Relaxed structures from a DFT study of B on Te's site in BiSbTe3 (P2/m)

They can include metastable forms and reference structures, such as a clean host or a free molecule. Learned potentials proposed many of the starting structures, and made any amorphous part.

A periodic cell (BBi10Sb10Te29, charge -3), relaxed in r2SCAN+rVV10:
50
Lattice="-7.5259 8.6777 0.0044 5.0161 4.3389 10.3884 2.5098 8.6777 -10.3928" pbc="T T T"
Te 2.456 8.727 -10.35
Bi -2.457 13.116 -8.257
Sb 1.408 10.865 -8.155
Te 0.127 8.676 -6.633
Te 0.097 13.092 -6.615
Te -3.829 15.226 -6.577
Te 3.063 12.008 -4.963
Te -1.208 10.872 -3.792
Te -1.237 6.542 -3.696
Te 2.494 8.45 -3.736
Te -1.133 15.187 -3.663
Te -5.096 13.026 -3.613
Sb 1.496 10.885 -2.69
Sb 1.577 14.947 -2.099
Bi 4.843 13.13 -2.003
Sb 1.211 6.457 -1.894
Bi -2.503 8.715 -1.907
Sb -6.339 10.86 -1.93
Bi -2.44 13.028 -1.912
Bi -2.421 17.262 -1.906
Te 0.025 8.728 0.021
Te 3.771 10.86 0.04
Te -3.758 15.165 0.03
Te 3.703 15.242 0.032
Te -0.045 4.375 0.052
Te -3.778 6.62 0.091
Te -3.79 10.893 0.052
Te 0.042 12.989 0.061
Te 0.026 17.352 0.069
Sb 6.278 10.767 1.883
Sb -1.228 15.093 1.945
Sb -1.326 6.679 1.984
Sb -1.29 10.89 2
Bi 2.513 8.67 2.099
Bi 2.566 13.033 2.076
Bi 2.209 4.135 2.286
Bi -5.374 9.078 2.447
B 0.924 2.324 3.433
Te 5.125 8.657 3.695
Te -2.48 12.978 3.721
Te 1.179 6.575 3.82
Te -2.491 8.763 3.761
Te 1.211 10.866 3.786
Te 1.201 15.199 3.768
Te 3.751 6.57 6.708
Te -0.09 8.657 6.754
Te -3.704 10.898 6.79
Te -0.096 13.063 6.776
Bi 2.451 8.779 8.477
Sb -1.308 10.836 8.462

A periodic cell (BBi10Sb10Te29, charge -1), relaxed in r2SCAN+rVV10:
50
Lattice="-7.5259 8.6777 0.0044 5.0161 4.3389 10.3884 2.5098 8.6777 -10.3928" pbc="T T T"
Bi -2.409 13.064 -8.307
Sb 1.481 10.946 -8.079
Te 0.077 8.668 -6.609
Te 0.125 13.086 -6.624
Te -3.778 15.21 -6.554
Te 3.067 12.06 -4.804
Te 2.442 8.385 -3.827
Te -1.215 10.836 -3.818
Te -1.269 6.518 -3.699
Te -5.106 13.009 -3.661
Te -1.231 15.195 -3.675
Sb 1.448 10.781 -2.691
Sb -6.307 10.872 -1.978
Bi 5.153 12.973 -2.042
Bi -2.546 17.262 -1.955
Sb 1.167 6.412 -1.929
Bi -2.49 8.708 -1.909
Bi -2.515 13.002 -1.92
Sb 1.241 15.344 -1.79
Te 7.49 12.982 -0.059
Te 0.051 17.302 -0.061
Te 0.043 8.722 -0.015
Te -3.764 15.161 -0.014
Te 3.712 15.202 0.023
Te -0.026 4.334 0.055
Te -3.761 6.599 0.063
Te -3.821 10.882 0.053
Te 3.819 10.858 0.068
Te -0.007 12.998 0.067
Sb -1.273 6.67 1.944
Sb -1.307 10.891 1.99
Bi 2.495 13.038 2.006
Sb -1.263 15.089 1.964
Bi 2.52 8.695 2.072
Sb 6.201 10.915 2.125
Bi 2.234 4.157 2.341
Bi -5.334 9.125 2.581
B 0.987 2.379 3.58
Te -2.496 8.728 3.739
Te 5.095 8.672 3.743
Te -2.464 12.974 3.718
Te 1.202 15.198 3.728
Te 1.175 6.59 3.813
Te 1.182 10.852 3.751
Te 3.801 6.548 6.658
Te -0.088 8.673 6.743
Te -3.605 10.834 6.718
Te -0.049 13.084 6.721
Sb -1.2 10.925 8.398
Bi 2.457 8.735 8.477

A periodic cell (BBi10Sb10Te29, charge -2, atomic moments summing to 0.5 μB), relaxed in r2SCAN+rVV10:
50
Lattice="-7.5259 8.6777 0.0044 5.0161 4.3389 10.3884 2.5098 8.6777 -10.3928" pbc="T T T"
Bi -2.45 13.075 -8.309
Sb 1.442 10.908 -8.09
Te 0.116 8.666 -6.643
Te 0.092 13.09 -6.634
Te -3.811 15.217 -6.584
Te 3.058 12.068 -4.859
Te 2.472 8.422 -3.793
Te -1.209 10.858 -3.811
Te -1.26 6.533 -3.705
Te -1.206 15.196 -3.681
Te -5.1 13.029 -3.65
Sb 1.47 10.825 -2.699
Sb -6.309 10.885 -1.974
Bi 5.075 13.031 -2.006
Sb 1.38 15.125 -2.015
Sb 1.183 6.441 -1.914
Bi -2.5 8.71 -1.916
Bi -2.478 13.011 -1.911
Bi -2.485 17.264 -1.917
Te -0.041 4.368 0.044
Te 0.027 8.731 -0.004
Te -3.819 10.888 0.047
Te 3.78 10.86 0.043
Te 7.471 13.029 -0.031
Te -3.766 15.166 0.008
Te 3.707 15.21 0.013
Te 0.029 17.316 0.008
Te -3.778 6.614 0.068
Te 0.013 12.993 0.062
Sb -1.311 6.674 1.947
Sb 6.251 10.795 1.946
Sb -1.242 15.096 1.94
Sb -1.304 10.904 1.996
Bi 2.547 13.047 2.042
Bi 2.513 8.683 2.086
Bi 2.215 4.156 2.313
Bi -5.356 9.116 2.542
B 0.955 2.37 3.532
Te -2.513 8.748 3.75
Te 5.107 8.665 3.707
Te -2.481 12.98 3.718
Te 1.198 15.2 3.744
Te 1.165 6.588 3.809
Te 1.183 10.864 3.763
Te 3.784 6.564 6.667
Te -0.102 8.672 6.737
Te -3.645 10.859 6.749
Te -0.078 13.073 6.748
Sb -1.259 10.874 8.437
Bi 2.447 8.751 8.47

A periodic cell (BBi10Sb10Te29, charge -3), relaxed in r2SCAN+rVV10:
50
Lattice="-7.5259 8.6777 0.0044 5.0161 4.3389 10.3884 2.5098 8.6777 -10.3928" pbc="T T T"
Sb 1.276 10.863 -8.396
Bi -2.528 13.086 -8.332
Te 0.082 8.692 -6.683
Te 0.076 12.986 -6.656
Te -3.766 15.294 -6.727
Te -1.263 6.586 -3.737
Te 2.398 8.691 -3.731
Te 2.377 12.982 -3.715
Te -1.295 15.058 -3.67
Te -1.315 10.826 -3.622
Te -5.094 12.966 -3.621
Sb 1.143 6.467 -2.091
Bi 5.043 13.041 -2.063
Sb 1.162 15.155 -2.05
Bi -2.498 17.276 -2.071
Sb 1.234 10.827 -1.975
Sb -5.998 10.821 -1.65
Bi -2.75 12.65 -1.626
Bi -2.723 9.03 -1.54
B -4.055 10.821 -0.222
Te -0.059 4.356 -0.032
Te -3.759 6.429 -0.025
Te 3.753 6.553 0.003
Te 0.014 8.646 0.046
Te 3.737 10.818 0.001
Te -0.001 13.028 0
Te 7.473 12.979 0.012
Te 3.753 15.195 -0.016
Te -0.023 17.342 0.007
Bi -4.798 12.575 1.481
Bi -4.784 8.982 1.556
Bi 2.538 13.047 1.942
Sb -1.175 10.851 2.041
Sb 6.348 10.862 2.03
Sb -1.264 15.196 1.992
Sb -1.123 6.522 2.096
Bi 2.489 8.605 2.107
Te 1.297 2.158 3.598
Te -2.455 8.714 3.641
Te -2.491 12.965 3.613
Te 1.243 6.41 3.741
Te 5.094 8.627 3.738
Te 1.19 10.879 3.748
Te 1.192 15.177 3.742
Te 3.805 6.444 6.587
Te -0.148 8.69 6.643
Te -3.722 10.832 6.641
Te -0.041 13.041 6.799
Bi 2.574 8.626 8.171
Sb -1.232 10.827 8.395

A periodic cell (BBi10Sb10Te29, charge -1), relaxed in r2SCAN+rVV10:
50
Lattice="-7.5259 8.6777 0.0044 5.0161 4.3389 10.3884 2.5098 8.6777 -10.3928" pbc="T T T"
Sb 1.245 10.761 -8.45
Bi -2.471 12.949 -8.429
Te 0.108 8.6 -6.759
Te 0.079 12.918 -6.726
Te -3.844 15.076 -6.649
Te 3.631 10.722 -6.541
Te -1.164 10.718 -3.88
Te -1.109 15.225 -3.928
Te -1.119 6.428 -3.814
Te 2.455 8.625 -3.696
Te 2.404 12.953 -3.689
Te -5.134 12.923 -3.554
Bi -2.501 8.525 -2.237
Bi -2.378 12.95 -2.241
Bi 5.103 12.982 -2.079
Sb 1.262 15.171 -2.104
Bi -2.417 17.293 -2.123
Sb 1.247 10.77 -1.969
Sb 1.219 6.603 -1.896
Sb -5.456 11.453 -1.099
Te 0.019 12.968 -0.07
Te -3.745 6.506 -0.014
Te -0.029 8.605 -0.033
Te 3.718 10.718 -0.009
B -3.778 12.532 0.008
Te -3.747 14.857 0.045
Te 3.774 15.134 -0.044
Te -0.021 17.257 0.014
Te -0.035 21.592 0.042
Te -0.003 4.389 0.055
Sb -2.194 11.373 1.158
Sb 6.287 10.833 1.836
Sb -1.227 15.235 2.028
Bi 2.389 8.715 2.14
Bi 2.466 12.887 2.099
Sb -1.273 6.645 2.185
Bi -5.032 8.58 2.188
Bi 2.355 4.338 2.316
Te -2.389 12.887 3.608
Te 5.071 8.571 3.682
Te -2.508 8.638 3.763
Te 1.232 10.817 3.791
Te 1.226 15.141 3.784
Te 1.044 6.638 3.974
Te 3.835 6.369 6.601
Te -3.687 10.79 6.627
Te -0.034 8.689 6.701
Te -0.082 12.946 6.69
Bi 2.578 8.48 8.264
Sb -1.111 10.9 8.401

A periodic cell (BBi10Sb10Te29, charge -2, atomic moments summing to 0.6 μB), relaxed in r2SCAN+rVV10:
50
Lattice="-7.5259 8.6777 0.0044 5.0161 4.3389 10.3884 2.5098 8.6777 -10.3928" pbc="T T T"
Sb 1.27 10.871 -8.372
Bi -2.554 13.03 -8.308
Te 0.128 8.685 -6.669
Te 3.768 10.812 -6.705
Te 0.069 12.994 -6.681
Te -3.784 15.188 -6.643
Te -1.162 6.486 -3.802
Te 2.437 8.681 -3.723
Te -1.247 10.81 -3.709
Te 2.392 12.994 -3.696
Te -1.22 15.169 -3.728
Te -5.043 12.915 -3.622
Sb 1.171 6.465 -2.088
Bi 5.066 13.075 -2.116
Sb 1.253 10.831 -1.993
Bi -2.465 13.043 -2.017
Bi -2.532 17.367 -1.99
Sb 1.269 15.172 -1.934
Bi -2.623 8.887 -1.712
Sb -5.58 10.904 -1.381
Te -0.005 4.354 0.002
Te -3.766 6.384 -0.008
Te 0.029 8.59 -0.025
B -3.718 10.463 -0.044
Te 3.737 10.825 0.01
Te 0.048 13.015 -0.037
Te 7.47 12.977 0.022
Te -3.761 15.181 0.016
Te 3.781 15.174 -0.039
Te -0.011 17.324 0.008
Sb -1.858 10.862 1.355
Bi -4.851 8.89 1.614
Sb -1.241 6.536 1.965
Sb -1.319 15.184 1.969
Bi 2.419 4.454 2.107
Bi 2.473 8.827 2.112
Sb 6.381 10.89 2.054
Bi 2.467 12.995 2.114
Te -2.429 8.765 3.508
Te -2.46 12.877 3.559
Te 5.093 8.591 3.707
Te 1.137 6.531 3.799
Te 1.219 10.901 3.811
Te 1.155 15.143 3.78
Te 3.838 6.424 6.572
Te -3.695 10.818 6.617
Te -0.101 8.708 6.694
Te -0.118 13.136 6.854
Bi 2.603 8.588 8.188
Sb -1.255 10.869 8.419

A periodic cell (BBi10Sb10Te29, charge -3), relaxed in r2SCAN+rVV10:
50
Lattice="-7.5259 8.6777 0.0044 5.0161 4.3389 10.3884 2.5098 8.6777 -10.3928" pbc="T T T"
Bi -2.547 13.049 -8.353
Sb 1.257 10.983 -8.345
Te 0.178 8.684 -6.83
Te -3.832 15.28 -6.777
Te 3.735 10.81 -6.704
Te 0.099 12.996 -6.667
Te -1.184 6.485 -3.816
Te -1.183 10.822 -3.78
Te -1.161 15.19 -3.802
Te 2.441 8.681 -3.704
Te -5.096 12.996 -3.652
Te 2.572 12.947 -3.593
Sb 1.282 6.426 -2.069
Bi -2.479 8.659 -2.051
Bi -2.534 13.013 -2.108
Sb 1.33 15.219 -2.079
Bi -2.481 17.354 -2.071
Sb 1.296 10.907 -1.956
Bi 5.302 12.987 -1.756
Sb -6.591 10.377 -1.422
Te 0.002 4.357 -0.001
Te -3.701 6.467 0.018
Te 0.002 8.641 0.041
Te 3.755 10.805 0.001
Te -3.695 10.868 -0.019
Te 0.022 12.996 -0.011
Te -3.744 15.195 -0.007
Te 3.773 15.198 0.003
Te 0.013 17.293 -0.008
Sb 6.599 11.418 1.422
Bi -5.256 8.686 1.683
Sb -1.249 10.841 1.946
Bi 2.497 4.37 1.996
Sb -1.241 6.615 2
Bi 2.455 13.026 2.024
Sb -1.277 15.278 2.033
Bi 2.57 8.669 2.137
Te -2.526 8.695 3.592
Te 5.143 8.672 3.656
Te -2.415 12.981 3.668
Te 1.252 6.459 3.795
Te 1.23 10.862 3.808
Te 1.195 15.195 3.784
Te -0.062 8.601 6.631
Te 3.88 6.401 6.726
Te -3.66 10.87 6.71
Te -0.15 13.031 6.85
Bi 2.465 8.603 8.228
Sb -1.423 11.13 8.805
B -2.354 12.792 10.185

A periodic cell (BBi10Sb10Te29, charge -1), relaxed in r2SCAN+rVV10 with forces of up to 0.15 eV/Å left:
50
Lattice="-7.5259 8.6777 0.0044 5.0161 4.3389 10.3884 2.5098 8.6777 -10.3928" pbc="T T T"
B 2.932 9.562 -8.957
Sb 1.82 7.565 -8.648
Sb 1.006 11.011 -8.478
Bi -2.6 13.008 -8.418
Te 3.607 10.681 -6.973
Te 0.062 8.766 -6.724
Te -3.829 15.227 -6.704
Te -0.13 13.204 -6.594
Te -1.156 6.427 -3.889
Te -1.247 10.787 -3.824
Te 2.391 12.874 -3.768
Te 2.418 8.673 -3.723
Te -5.175 12.94 -3.679
Te -1.246 15.205 -3.727
Bi 4.929 12.998 -2.278
Sb 1.321 6.434 -2.167
Bi -2.483 8.573 -2.188
Bi -2.618 12.963 -2.178
Bi -2.55 17.359 -2.01
Sb 1.246 10.791 -1.885
Sb 1.078 15.193 -1.886
Sb -6.591 10.381 -0.646
Te -3.752 6.4 -0.07
Te -0.029 12.984 -0.055
Te 3.726 15.16 -0.073
Te 0.001 4.329 -0.017
Te -0.042 8.635 0.019
Te -3.723 10.793 0.007
Te 3.703 10.814 -0.041
Te -3.768 15.144 -0.042
Te -0.066 17.253 -0.038
Bi -4.787 8.468 1.863
Bi 2.588 4.37 2.035
Bi 2.591 8.692 1.988
Sb -1.143 10.806 2.045
Bi 2.431 13.001 1.967
Sb -1.287 15.276 2.017
Sb -1.197 6.528 2.163
Te 5.148 8.717 3.559
Te -2.282 8.702 3.74
Te -2.436 12.952 3.722
Te 1.167 15.166 3.742
Te 1.235 6.445 3.794
Te 1.307 10.83 3.765
Te 3.778 6.419 6.533
Te -3.771 10.782 6.519
Te -0.072 12.981 6.646
Te -0.125 8.662 6.677
Bi 2.581 8.523 8.155
Sb -1.202 10.889 8.159

A periodic cell (BBi10Sb10Te29, charge -2, atomic moments summing to 0.5 μB), relaxed in r2SCAN+rVV10 with forces of up to 0.13 eV/Å left:
50
Lattice="-7.5259 8.6777 0.0044 5.0161 4.3389 10.3884 2.5098 8.6777 -10.3928" pbc="T T T"
B 2.848 9.46 -8.883
Sb 1.782 7.471 -8.477
Sb 0.969 10.996 -8.457
Bi -2.583 13.026 -8.375
Te 3.606 10.65 -6.972
Te 0.013 8.79 -6.631
Te -0.057 13.19 -6.631
Te -3.73 15.239 -6.612
Te -1.173 6.437 -3.901
Te -1.248 10.824 -3.819
Te 2.426 8.688 -3.701
Te 2.479 12.926 -3.688
Te -5.136 12.988 -3.706
Te -1.215 15.21 -3.72
Sb 1.309 6.425 -2.177
Bi -2.495 8.613 -2.197
Bi -2.614 12.973 -2.152
Bi 5.171 13.11 -2.15
Bi -2.518 17.386 -1.992
Sb 1.31 10.866 -1.913
Sb 1.131 15.229 -1.909
Sb -6.879 10.019 -0.646
Te -3.763 6.399 -0.09
Te -0.017 13.007 -0.053
Te -3.782 15.144 -0.051
Te -0.037 4.223 -0.048
Te -0.026 8.628 -0.009
Te -3.712 10.767 -0.013
Te 3.743 10.857 -0.047
Te 3.712 15.188 -0.041
Te -0.059 17.295 -0.021
Bi -4.75 8.47 1.861
Sb -1.2 10.8 1.891
Bi 2.559 4.308 1.959
Sb -1.159 6.494 1.976
Bi 2.574 8.713 1.99
Bi 2.411 12.988 2.007
Sb -1.3 15.265 2.002
Te 5.125 8.681 3.584
Te 1.194 6.439 3.715
Te -2.254 8.682 3.652
Te -2.443 12.929 3.665
Te 1.263 10.816 3.751
Te 1.149 15.169 3.751
Te 3.739 6.473 6.417
Te -3.748 10.848 6.569
Te -0.081 13.005 6.631
Te -0.155 8.722 6.723
Bi 2.595 8.53 8.129
Sb -1.218 10.986 8.246

A periodic cell (BBi10Sb10Te29, charge -3), relaxed in r2SCAN+rVV10 with forces of up to 0.10 eV/Å left:
50
Lattice="-7.5259 8.6777 0.0044 5.0161 4.3389 10.3884 2.5098 8.6777 -10.3928" pbc="T T T"
Bi -2.478 13.104 -8.408
Sb 1.662 10.946 -8.013
Te 0.118 8.623 -6.696
Te 0.109 13.154 -6.657
Te -3.835 15.247 -6.671
Te -1.217 6.526 -3.796
Te 2.496 8.801 -3.813
Te -1.204 10.863 -3.823
Te 2.463 13.029 -3.789
Te -1.226 15.219 -3.811
Te -5.112 13.038 -3.727
Sb 1.288 10.84 -2.115
Bi 5.07 13.029 -2.08
Bi -2.506 17.312 -2.057
Sb 1.209 6.502 -2.013
Bi -2.516 8.72 -2.033
Sb -6.313 10.884 -2.019
Bi -2.491 13.046 -2.045
Sb 1.348 15.211 -2.035
Te 0.008 4.443 -0.135
Te -3.781 6.569 -0.069
Te 0.03 8.705 -0.067
Te -3.723 10.891 -0.061
Te -3.748 15.193 -0.086
Te 3.755 15.227 -0.072
Te 3.761 10.858 -0.036
Te 0.029 13.04 -0.031
Te 0.035 17.375 -0.044
Sb -1.228 10.918 1.946
Sb -1.24 15.164 1.9
Sb -1.296 6.638 2.006
Bi 2.503 8.658 1.975
Sb 6.298 10.879 1.954
Bi 2.581 13.069 1.975
Bi -5.264 9.067 2.216
Bi 2.263 4.065 2.257
B 1.182 2.223 3.168
Te 5.108 8.644 3.626
Te -2.386 13.005 3.629
Te 1.164 6.513 3.722
Te -2.44 8.776 3.667
Te 1.262 10.865 3.69
Te 1.244 15.23 3.686
Te 3.812 6.54 6.594
Te -0.086 8.68 6.632
Te -3.731 10.874 6.576
Te -0.063 13.065 6.658
Bi 2.479 8.77 8.383
Sb -1.303 10.902 8.364
Te -2.537 12.983 10.285

A periodic cell (BBi20Sb20Te59, charge -3), relaxed in r2SCAN+rVV10:
100
Lattice="10.0357 4.3389 -10.3972 -2.5098 13.0166 10.3928 12.5419 4.3389 10.384" pbc="T T T"
B 11.023 6.671 -6.894
Te 7.624 4.347 -6.717
Te 10.565 7.74 -4.914
Te 6.318 6.476 -3.885
Te 10.017 4.125 -3.791
Te 13.951 6.499 -3.732
Sb 8.951 6.56 -2.696
Bi 12.421 8.735 -2.286
Sb 8.947 10.644 -2.228
Bi 4.996 4.296 -1.968
Sb 16.347 6.527 -2.036
Te 7.549 4.381 -0.064
Te 14.974 8.676 -0.094
Te 0.031 0.032 0.017
Te 3.716 2.178 -0.015
Te 3.744 6.491 -0.036
Te 11.303 6.519 -0.025
Te 7.544 8.643 0.012
Te 11.286 10.835 -0.014
Te 7.555 12.98 -0.001
Sb 6.247 6.499 1.92
Sb 13.765 6.506 1.878
Sb 6.339 10.751 1.894
Sb 13.789 10.85 1.92
Sb 6.333 15.08 1.904
Bi 10.021 4.371 1.962
Bi 2.49 8.638 1.998
Bi 10.025 8.668 2.011
Bi 17.576 8.669 1.978
Bi 17.541 13.024 2.016
Bi 10.044 13.054 2
Sb 13.72 15.252 2.01
Bi 2.252 4.122 2.245
Sb 21.562 10.848 2.257
Bi 9.746 17.747 2.529
Te 5.075 8.654 3.646
Te 12.623 8.669 3.644
Te 5.009 4.329 3.674
Te 8.68 6.501 3.716
Te 16.254 6.52 3.708
Te 8.72 10.842 3.72
Te 16.222 10.852 3.697
Te 5.114 13.003 3.668
Te 12.611 13.019 3.671
Te 20.099 13.075 3.693
Te 16.211 15.211 3.732
Te 12.572 17.445 3.724
Te 1.138 6.54 3.759
Te 8.709 15.187 3.8
Te 3.779 6.545 6.615
Te 11.331 6.495 6.623
Te 11.355 10.841 6.61
Te 3.784 10.853 6.629
Te 18.962 15.137 6.617
Te 3.799 15.169 6.641
Te 11.383 15.192 6.623
Te 7.48 4.351 6.712
Te -0.102 8.639 6.725
Te 7.424 8.676 6.684
Te 14.985 8.671 6.686
Te 7.437 13.003 6.685
Te 15.031 13.021 6.677
Te 15.042 17.353 6.677
Bi 10.052 13.013 8.326
Sb 13.844 15.162 8.347
Bi 17.644 17.301 8.322
Bi 10.086 4.35 8.43
Sb 6.275 6.517 8.446
Sb 13.756 6.504 8.394
Bi 2.456 8.732 8.422
Bi 10.024 8.676 8.351
Sb 6.218 10.845 8.364
Sb 13.784 10.81 8.406
Bi 2.461 13.025 8.384
Bi 17.607 12.954 8.378
Sb 6.206 15.15 8.401
Bi 10.104 17.357 8.397
Sb -1.289 10.842 8.455
Te 8.727 6.536 10.333
Te 12.524 8.708 10.321
Te 16.328 15.163 10.349
Te 4.984 8.703 10.389
Te 1.211 10.899 10.413
Te 8.754 10.864 10.355
Te 4.976 13.004 10.389
Te 12.536 13.023 10.352
Te 8.775 15.18 10.366
Te 12.562 17.347 10.37
Te 16.357 19.505 10.414
Sb 11.295 15.194 12.349
Sb 3.736 15.273 12.337
Sb 11.261 10.854 12.365
Bi 7.468 13.028 12.408
Bi 15.086 17.355 12.456
Te 10.074 13.038 14.048
Te 10.092 17.367 14.032
Te 6.177 15.23 14.095
Te 13.727 15.165 14.119
Te 8.849 15.193 17.042
Te 12.442 17.334 17.092

A periodic cell (BBi20Sb20Te59, charge -1), relaxed in r2SCAN+rVV10:
100
Lattice="10.0357 4.3389 -10.3972 -2.5098 13.0166 10.3928 12.5419 4.3389 10.384" pbc="T T T"
B 11.044 6.725 -6.822
Te 7.592 4.369 -6.645
Te 10.58 7.746 -4.805
Te 6.317 6.453 -3.869
Te 10.031 4.071 -3.789
Te 14.031 6.423 -3.766
Sb 8.943 6.431 -2.655
Bi 12.652 8.61 -2.284
Bi 5.003 4.289 -1.952
Sb 16.399 6.518 -2.025
Sb 8.686 11.069 -1.958
Te 7.572 4.396 -0.073
Te 14.974 8.674 -0.126
Te 7.569 12.965 -0.099
Te 0.037 0.035 0.024
Te 3.733 2.184 0.01
Te 3.755 6.491 -0.026
Te 11.318 6.502 -0.024
Te 7.546 8.642 0.016
Te 11.307 10.828 0.002
Te 11.258 15.235 0.024
Sb 13.757 6.492 1.883
Sb 6.342 10.711 1.918
Sb 13.778 10.856 1.944
Bi 10.035 4.353 1.967
Sb 6.262 6.479 1.951
Bi 10.04 8.648 2.018
Bi 2.502 8.654 2.001
Bi 17.565 8.701 2.004
Bi 10.085 13.013 1.988
Bi 17.549 13.019 2.006
Sb 13.735 15.237 1.969
Sb 6.277 15.264 2.115
Bi 2.296 4.158 2.306
Sb 21.61 10.955 2.296
Bi 9.751 17.779 2.546
Te 12.631 8.658 3.649
Te 5.053 4.322 3.708
Te 8.701 6.487 3.723
Te 16.265 6.526 3.701
Te 5.094 8.657 3.658
Te 8.735 10.831 3.713
Te 16.24 10.841 3.719
Te 5.132 13.023 3.682
Te 12.613 13.003 3.675
Te 20.115 13.076 3.716
Te 16.228 15.18 3.734
Te 12.577 17.43 3.703
Te 1.161 6.567 3.784
Te 8.742 15.2 3.811
Te 3.831 6.536 6.616
Te 11.355 6.52 6.632
Te 11.366 10.83 6.619
Te 3.805 10.851 6.648
Te 11.384 15.165 6.629
Te 18.888 15.209 6.637
Te 15.002 17.348 6.647
Te 7.512 4.348 6.702
Te 7.466 8.684 6.688
Te 14.997 8.674 6.691
Te -0.095 8.757 6.728
Te 7.447 12.988 6.689
Te 15.03 12.999 6.68
Te 3.808 15.158 6.659
Bi 10.053 12.991 8.331
Bi 17.548 17.382 8.286
Bi 10.098 4.383 8.417
Sb 6.314 6.525 8.416
Sb 13.769 6.55 8.418
Bi 2.472 8.737 8.434
Bi 10.053 8.682 8.379
Sb 6.236 10.83 8.371
Sb 13.805 10.823 8.398
Sb -1.269 10.986 8.424
Bi 2.485 13.033 8.41
Bi 17.59 12.955 8.415
Sb 6.214 15.12 8.412
Sb 13.834 15.143 8.365
Bi 10.127 17.31 8.429
Te 8.748 6.519 10.345
Te 16.336 15.173 10.336
Te 5.003 8.688 10.392
Te 12.551 8.709 10.373
Te 8.778 10.855 10.382
Te 4.995 12.99 10.412
Te 12.552 13.022 10.359
Te 8.791 15.169 10.371
Te 12.584 17.341 10.366
Te 16.39 19.512 10.415
Sb 3.75 15.258 12.347
Sb 11.284 10.88 12.377
Bi 7.49 13.016 12.435
Sb 11.319 15.196 12.359
Bi 15.105 17.375 12.456
Te 10.113 17.371 14.035
Te 10.098 13.045 14.066
Te 6.193 15.213 14.109
Te 13.752 15.181 14.12
Te 8.857 15.234 17.022
Te 12.476 17.405 17.083

A periodic cell (BBi20Sb20Te59, charge -2, atomic moments summing to 0.5 μB), relaxed in r2SCAN+rVV10:
100
Lattice="10.0357 4.3389 -10.3972 -2.5098 13.0166 10.3928 12.5419 4.3389 10.384" pbc="T T T"
B 11.013 6.703 -6.822
Te 7.612 4.348 -6.671
Te 10.564 7.755 -4.822
Te 6.304 6.47 -3.869
Te 10.01 4.099 -3.79
Te 13.994 6.452 -3.754
Sb 8.936 6.484 -2.667
Bi 12.618 8.65 -2.239
Sb 8.796 10.831 -2.177
Bi 4.988 4.293 -1.952
Sb 16.379 6.518 -2.036
Te 7.549 4.392 -0.06
Te 14.961 8.681 -0.125
Te 0.021 0.042 0.029
Te 3.714 2.185 0.003
Te 3.736 6.494 -0.021
Te 11.302 6.508 -0.018
Te 7.534 8.647 0.019
Te 11.28 10.829 -0.002
Te 7.55 12.982 -0.022
Te 15.016 13.038 -0.004
Te 11.241 15.238 0.026
Sb 6.24 6.498 1.949
Sb 13.749 6.501 1.885
Sb 6.332 10.743 1.902
Sb 13.764 10.859 1.933
Bi 10.013 4.364 1.973
Bi 2.485 8.651 2.01
Bi 10.02 8.66 2.018
Bi 17.605 8.697 2.037
Bi 10.05 13.024 1.986
Bi 17.532 13.021 2.021
Sb 6.33 15.115 1.956
Sb 13.713 15.242 1.997
Bi 2.251 4.14 2.294
Sb 21.563 10.894 2.316
Bi 9.732 17.767 2.561
Te 12.616 8.668 3.647
Te 5.014 4.329 3.702
Te 8.678 6.496 3.728
Te 16.252 6.53 3.714
Te 5.072 8.664 3.658
Te 8.715 10.838 3.72
Te 16.218 10.855 3.719
Te 5.117 13.012 3.676
Te 12.602 13.01 3.675
Te 20.09 13.083 3.72
Te 16.203 15.2 3.736
Te 12.563 17.438 3.721
Te 1.133 6.56 3.779
Te 8.716 15.188 3.8
Te 3.806 6.545 6.62
Te 11.334 6.517 6.63
Te 11.35 10.837 6.619
Te 3.778 10.853 6.644
Te 11.373 15.177 6.63
Te 18.892 15.185 6.622
Te 7.491 4.357 6.705
Te -0.118 8.711 6.73
Te 7.438 8.69 6.685
Te 14.98 8.678 6.697
Te 7.426 13.001 6.694
Te 15.018 13.011 6.688
Te 3.789 15.167 6.654
Te 15.022 17.351 6.668
Bi 10.038 13.001 8.333
Bi 17.59 17.353 8.33
Bi 10.083 4.377 8.425
Sb 6.291 6.533 8.426
Sb 13.755 6.532 8.406
Bi 2.449 8.73 8.438
Bi 10.029 8.685 8.372
Sb 6.21 10.842 8.37
Sb 13.777 10.813 8.418
Bi 17.582 12.945 8.41
Bi 2.458 13.031 8.403
Sb 6.193 15.139 8.414
Sb 13.829 15.15 8.362
Bi 10.107 17.327 8.419
Sb -1.299 10.919 8.469
Te 8.724 6.532 10.347
Te 12.523 8.712 10.353
Te 8.752 10.863 10.374
Te 4.971 12.999 10.405
Te 12.531 13.026 10.361
Te 8.771 15.179 10.369
Te 16.32 15.173 10.351
Te 12.563 17.349 10.37
Te 16.36 19.523 10.419
Sb 3.726 15.271 12.348
Sb 11.258 10.866 12.373
Bi 7.463 13.026 12.427
Sb 11.293 15.199 12.356
Bi 15.088 17.372 12.463
Te 10.092 17.375 14.037
Te 10.073 13.046 14.058
Te 6.169 15.223 14.109
Te 13.724 15.182 14.122
Te 8.844 15.219 17.044
Te 12.442 17.37 17.099
